Task: estimate the HSE06 ΔSCF on r2SCAN+rVV10 geometries result for a Si atom (in F2Si; bonded to 2 F, and to O and Si of the surface) of reacted SiF2 (turned into F2HOSi (with OH from the slab, on Si)) on silanol-terminated SiO2 (α-cristobalite, (101) face) with 4.9 single ≡Si–OH sites per nm² (adsorbed at a surface density of 0.61 × 10¹⁴ per cm²) (remark: its lab check passed, but had no case like this; other products may be lower).
Answer: Si 2p3/2 core-level binding energy (CLBE, from the surface's pre-adsorption vacuum level, aligned to one measured peak) 108.71 eV and Si 2p3/2 binding energy shift relative to the substrate peak 0.02 eV

Task: estimate the r2SCAN+rVV10 result for the band of the bend of CH bonded to C and Si (the higher in wavenumber of 2 such; one mode per cell) at the reacting site after the step C2H2(g) → C2H2* (at the two atoms of one dimer (bare Si and bare Si)) on otherwise H-covered 3C-SiC(001)-2×1 (1.5 nm² supercell) (remark: not checked against measurements; the product may have lower forms).
Answer: surface-normal component of the infrared intensity per cell 0.0 km/mol

Q: What does r2SCAN-D4//PBE0-D3(BJ) give for the gas-phase reaction WF6(NH2Me) → WF6 + MeNH2 (remark: this method missed its lab check)?
A: The bond-breaking enthalpy at 298 K is 64.8 kJ/mol.

Task: estimate the rev-vdW-DF2 result for SiClOCH(CH2N(CH3)2)(CH3)* → SiOCH(CH2N(CH3)2)(CH3)* + Cl* on the Ni-terminated δ-Ni2Si(100) surface (b < a < c) (remark: the barrier may be far too high, as the path may not begin at the reactant's lowest pose).
Answer: d(Si–Cl) at the transition state for the bond being cleaved 2.84 Å, imaginary frequency of the transition state (magnitude, rigid slab) 70 cm-1, net Bader charge of the adsorbate at the transition state 0.02 e and ZPE correction to the forward barrier -0.02 eV

Q: What does HSE06 + Boltzmann transport with a constant mean free path give for MnP-type ZrTe in Pnma (r2SCAN structure, axes b < c < a) (remark: the same calculation in r2SCAN missed its lab check)?
A: The normal Hall coefficient at 295 K (low field along a, negative for n-type conduction) is -23.8 ×10⁻¹⁰ m³/C, the ordinary R_H (B ∥ b, B → 0, 295 K) is 14.7 ×10⁻¹⁰ m³/C, the initial slope dρ_H/dB of the ordinary Hall resistivity at 295 K for B ∥ c (negative if electron-like) is -30.3 ×10⁻¹⁰ m³/C and the direction-averaged ordinary low-field Hall coefficient R_H at 295 K (negative for electrons) is -13.1 ×10⁻¹⁰ m³/C.

Task: estimate the r2SCAN result for the coincidence interface of Ir(111) with β-Si3N4(0001) (25:3 heterointerface supercell, azimuthal angle 30°, misfit strain of 3.2% and 3.2% accommodated in Si3N4) (remark: not checked against measurements; an idealized interface).
Answer: work of cleaving inside the Ir, leaving its interfacial layer attached 4.24 J/m2

Task: estimate the RPBE//rev-vdW-DF2 result for CH3C(CH)CH3(a) → CH3C(C)CH3(a) + H(a) on the Rh(111) facet.
Answer: E_a from the adsorbed reactant 0.11 eV

Q: What does LAK on r2SCAN+rVV10 geometries give for 2H-MoSe2:V (P63/mmc, [V] = 5.0×10²⁰ cm⁻³, 3.12% of Mo sites) (bulk layered material, ordered neutral dopants, lattice constants fixed at pristine r2SCAN+rVV10 values, SOC neglected) (remark: not checked against measurements)?
A: The valence-band shift ΔE_v relative to the undoped crystal, aligned at the host cores is 0.070 eV, the Bloch character retained by the valence band edge is 95 %, the V contribution to the valence band maximum is 5.6 %, the CBM energy of the doped crystal relative to the pristine CBM, after alignment at the host cores is 0.030 eV, the spectral weight retained by the conduction band edge is 99 % and the V share of the CB edge is 1.8 %.

Task: estimate the rev-vdW-DF2 result for the sublimation 1/2 Ti2(OiPr)6Cl2(s) → TiC9ClH21O3(g) (crystallizing as discrete molecules in P43212, with Z = 4 for the primitive cell) (remark: this method missed its lab check on differences between like compounds; this functional's sublimation energies depend on the pseudopotentials).
Answer: ΔE_sub (static, no vibrations) 113.9 kJ/mol and solid-to-gas enthalpy change at 298 K 109.5 kJ/mol

Q: What does CCSD(T)//PBE0-D3(BJ) give for the gas-phase reaction In(NEtMe)3 + HF → InF(NEtMe)2 + HNEtMe (remark: not checked against measurements)?
A: The ΔrH(298 K) is -61.8 kJ/mol.

Task: estimate the PBEsol result for CaTiO3 (perovskite, 8 f.u.) with Ga-for-Ti substitution (×1) and interstitial H (×1) (minimum-energy configuration among those sampled, fully optimized, P1 symmetry, a ≤ b ≤ c in pseudocubic notation) (remark: not checked against measurements; the cell is polar, so this may be a frozen ferroelectric's response; includes local shifts around the defects).
Answer: ionic polarization calculated from formal charges 6.1 μC/cm²

Task: estimate the r2SCAN+rVV10 result for isopropoxodimethylaluminium adsorbed on a full inhibitor layer of bis(dimethylamino)dimethylsilane (bound by SiMe2(NMe2)2 → SiC4H12N* + C2H6N*; 1.3 per nm²), less one molecule per cell, on bare W(110) slab (1.48 nm² surface unit cell).
Answer: shortest adsorbate–surface Al–W distance (Al of the adsorbate, W of the surface) 2.74 Å, shortest adsorbate–surface O–W distance (O of the adsorbate, W of the surface) 2.10 Å, vertical position of the precursor's Al atom relative to the topmost non-hydrogen atom of the unperturbed layer, positive above -1.3 Å and net Bader charge of the adsorbed molecule -0.07 e

Q: What does r2SCAN-D4//ωB97X-D3(BJ) give for the gas-phase dissociative ionization e⁻ + Si(SiH3)Cl2 → SiCl2 + SiH3⁺ + 2 e⁻ (remark: not checked against measurements)?
A: The thermodynamic threshold energy at 0 K is 10.02 eV.

Task: estimate the B2GP-PLYP-D3(BJ)//ωB97X-D3(BJ) result for the fragmentation of an isolated TeH(SiH3) molecule into TeH⁻ and SiH3 upon electron attachment (remark: not checked against measurements).
Answer: thermodynamic threshold energy at 0 K 0.69 eV

Task: estimate the B2GP-PLYP-D3(BJ)//ωB97X-D3(BJ) result for gaseous Mo(NMe2)3 (name: tris(dimethylamido)molybdenum) (remark: not checked against measurements; spin-contaminated; an electronic state is unsure).
Answer: vertical first electron affinity -0.16 eV, electron affinity E(optimized neutral) − E(optimized anion) -0.08 eV and negative-ion vertical detachment energy -0.08 eV

Task: estimate the rev-vdW-DF2 result for a layer of atomic N on the Si-terminated tetragonal MoSi2(112) surface (4.8 N atoms/nm²) (remark: this method missed its lab check on pure metals).
Answer: mean adsorption energy per N atom (N taken from gaseous NH3 minus 3/2 H2, negative if exothermic) -0.01 eV